compound	case	functional	remark	result
gas-phase dipolar dissociation e⁻ + Ir(CO)3 → Ir(CO)2⁻ + CO⁺ + e⁻	-	r2SCAN-D4//ωB97X-D3(BJ)	not checked against measurements	reaction threshold energy from thermochemistry at 0 K 13.39 eV
pristine TiC(100)	reaction MoO2Cl2 → MoOCl2* + O*, supercell area 1.21 nm², p_gas = 10 Pa	transition-state theory on optB88-vdW//r2SCAN+rVV10	r2SCAN+rVV10 missed its lab check on sticking probabilities; a higher saddle may lie on the way; with estimated vibrations	decadic logarithm of the rate coefficient in s⁻¹ for reaction out of the adsorbed state at 250 °C -3.2
bare C54-TiSi2(001)	reaction [C6H6N]* + MoCl5 → Cl* + [C6H6N]MoCl4 at a full inhibitor layer of aniline (bound by aniline → C6H6N* + H*; 4.5 per nm²), 1.57 nm² cell	optB88-vdW//r2SCAN+rVV10	not checked against measurements; from a constrained structure, not a true saddle; the adsorbed precursor is ionized, so this holds only at about one per cell; the slab has a lower form	E_a from the adsorbed state 2.06 eV
reaction FeI(CO)(g) + e⁻ → Fe(CO)⁺(g) + I(g) + 2e⁻	-	CCSD(T)//ωB97X-D3(BJ)	not checked against measurements	reaction threshold energy from thermochemistry at 0 K 10.41 eV
a-InGaO (In:Ga = 1:2)	O atom (bonded to 1 In and 2 Ga; 3.33 Å from the defect) at interstitial H (charge -1; as a hydroxyl; nearest metals In at 2.6 Å, In at 2.7 Å, Ga at 2.9 Å, Ga at 3.0 Å and Ga at 3.2 Å)	HSE06 on r2SCAN geometries	such values missed their lab check; a learned potential made the glass; metals trap two of the electrons, and in HSE06 such forms are almost never as stable as charge +1; includes a lasting rearrangement of the glass	C_Q (e²qQ/h) of ¹⁷O 5.23 MHz
second transition state in the aqueous cleavage of the Si-Si bond of Si(SiH3)(OH)2-SiH3 (a cluster model of silicon) by F⁻ with NH4⁺	3 further explicit waters, etchant at 1 mol/L, its parts already together, associative path; at this point: Si-Si breaks	B3LYP-D4/C-PCM	-	Si–Si(leaving group) distance 3.278 Å; imaginary-mode frequency ν_i (magnitude) 63 1/cm
diamond (carbon)	Nb at a substitutional site (Nb(C)), energetically preferred configuration in each charge state	DD-r2SCAN	-	one third of the trace of the isotropic elastic dipole tensor, Tr(P)/3, in the -1 charge state with the Fermi energy at the valence-band edge (positive if the defect expands the lattice) 45.7 eV
an O vacancy near the interface of monoclinic ZrO2(001) on amorphous SiO2	0.6 Å into the amorphous SiO2 from interface 1, at a site bonded to 1 Si + 1 Zr	HSE06	one site in one model; this method missed its lab check	91Zr isotropic hyperfine interaction at the main spin-bearing atom, charge state -1 83.8 MHz
interstitial O in a stack of orthorhombic Hf0.5Zr0.5O2 between W(001) electrodes with 6.0 more O per nm²	N = 7.5×10¹³ cm⁻², inside the electrode at 3.0 Å from interface 1	LAK	one site in one model	charge state of the O atom by Bader charge partitioning -1.34 e
gaseous AlF	-	PBE0-D3(BJ)	-	electric dipole moment 1.47 D; energy of the highest-lying occupied molecular orbital -7.19 eV; calculated HOMO–LUMO gap 5.79 eV; ZPE 4.7 kJ/mol; S°_298 215 J/(mol K); harmonic wavenumber of the most intense infrared absorption 778 1/cm
amorphous sp²-bonded BN	reaction B-N + HF → B-F + H-N of one molecule with one B-N bond, at one 1.46 Å bond picked for a low transition state, with the attacked B bonded to 3 N, and the leaving N to 3 B at angles of 95° and 139° to the bond	PBE0-D3(BJ) on r2SCAN+rVV10 geometries	barely checked against measurements; the glass is a bond-switching model; probably about 0.2 eV too low, to judge by coupled cluster on molecules; the highest of 2 saddles	transition state energy E_TS (referenced to the free gas and pristine glass) -0.44 eV
electron-impact dissociative attachment of GeF3Br gas forming GeF2Br and F⁻	-	CCSD(T)//ωB97X-D3(BJ)	not checked against measurements	reaction threshold energy from thermochemistry at 0 K 1.97 eV